First-principles data

* an O vacancy with added 2 H near the interface of SiO2 on the polar faces of 4H-SiC, 5.0 Å into the amorphous SiO2 from interface 1, the Si face, (0001), of 4H-SiC against SiO2: HISS (remark: one site in one model; a metastable level in HSE06; the passivant doesn't stay bonded at the defect; the same calculation in HSE06 missed its lab check) +4/+3 trap level above the valence band edge of 4H-SiC 0.15 eV, +2/+1 trap level above the valence band edge of 4H-SiC 2.17 eV